DFT results

With HSE06 on r2SCAN geometries, we obtain for an O atom (bonded to 2 In and 1 Ga; 2.61 Å from the defect) at an O vacancy holding one H (charge +1; as H on metal; the missing O was bonded to 2 Ga; nearest metals Ga at 1.8 Å, Ga at 2.0 Å, Ga at 2.7 Å, In at 3.3 Å and In at 3.6 Å) in amorphous In-Ga-O with In:Ga = 1:2 (remark: such values missed their lab check; a learned potential made the glass) a quadrupole coupling C_Q of ¹⁷O of 5.87 MHz. With HSE06 on r2SCAN geometries, we obtain for an O atom (bonded to 1 In and 3 Zn; 1.90 Å from the defect) at interstitial H (charge +1; as a hydroxyl; nearest metals Zn at 2.4 Å, Zn at 2.5 Å, In at 2.6 Å, Zn at 2.6 Å and Zn at 3.0 Å) in amorphous In-Zn-O with In:Zn = 2:1 (remark: such values missed their lab check; a learned potential made the glass) a quadrupole coupling C_Q of ¹⁷O of 2.27 MHz. Calculations on an O atom (bonded to 3 In and 1 Zn at 2.00 to 2.27 Å) in amorphous In-Ga-Zn oxide (In:Ga:Zn = 3:2:1) (defect-free, quenched sample 7) with HSE06 on r2SCAN geometries (remark: such values missed their lab check; a learned potential made the glass; the sign means little, as η is near 1) yield a quadrupole coupling C_Q of ¹⁷O of -1.56 MHz. With r2SCAN, we obtain for an O atom (bonded to 3 Ga; 3.49 Å from the defect) at an O vacancy (charge 0; the missing O was bonded to 3 Ga; nearest metals Ga at 1.5 Å, Ga at 1.6 Å, Ga at 2.1 Å, Ga at 3.3 Å and Ga at 3.4 Å) in amorphous In-Ga-O with In:Ga = 1:5 (remark: such values missed their lab check; a learned potential made the glass) a quadrupole coupling C_Q of ¹⁷O of 4.83 MHz and a field-gradient asymmetry η of 0.18. Calculations on an O atom (bonded to 1 In and 3 Zn; 3.73 Å from the defect) at interstitial H (charge -1; as a hydroxyl; nearest metals In at 2.6 Å, Zn at 2.6 Å, In at 2.6 Å, In at 2.9 Å and Zn at 2.9 Å) in amorphous In-Zn-O with In:Zn = 1:1 with HSE06 on r2SCAN geometries (remark: such values missed their lab check; a learned potential made the glass; metals trap two of the electrons, and in HSE06 such forms are almost never as stable as charge +1; includes a lasting rearrangement of the glass) yield a quadrupole coupling C_Q of ¹⁷O of 3.77 MHz. With r2SCAN, we obtain for an O atom (bonded to 4 Zn; 2.21 Å from the defect) at an O vacancy (charge +2; the missing O was bonded to 1 In and 2 Zn; nearest metals Zn at 1.9 Å, Zn at 2.2 Å, Zn at 2.6 Å, In at 3.0 Å and In at 3.4 Å) in amorphous 1:1:4 indium-gallium-zinc oxide (remark: such values missed their lab check; a learned potential made the glass) a quadrupole coupling C_Q of ¹⁷O of 1.50 MHz and a field-gradient asymmetry η of 0.27. Calculations on an O atom (bonded to 1 In and 2 Ga at 1.86 to 2.14 Å) in amorphous 1:4:1 indium-gallium-zinc oxide (sample 6, generated by quenching, no defect introduced) with HSE06 on r2SCAN geometries (remark: such values missed their lab check; a learned potential made the glass) yield a quadrupole coupling C_Q of ¹⁷O of 5.87 MHz. Calculations on an O atom (bonded to 2 Ga and 1 Zn; 3.10 Å from the defect) at an O vacancy (charge +2; the missing O was bonded to 2 Ga and 1 Zn; nearest metals Ga at 2.7 Å, Ga at 3.2 Å, Ga at 3.3 Å, Zn at 3.4 Å and Ga at 3.5 Å) in amorphous Ga-Zn-O with Ga:Zn = 1:1 with r2SCAN (remark: such values missed their lab check; a learned potential made the glass; includes a lasting rearrangement of the glass) yield a quadrupole coupling C_Q of ¹⁷O of 5.56 MHz and a field-gradient asymmetry η of 0.48.